[DFT-HSE06] Hf2 Ni4 Si4 Zr1 (space group C2/m), neutral Ni vacancy, 33-atom cell, from the pure elements (remark: doubtful: it includes the strain energy of another functional's geometry): formation enthalpy = 2.3 eV